| compound | symmetry | method | calculated minimum vertical gap between the valence and conduction bands [eV] | calculated electronic band gap Eg with SOC included [eV] |
|---|---|---|---|---|
| MgAl4GeN6 | Pmn2_1 | HSE06 | 4.97 | 4.97 |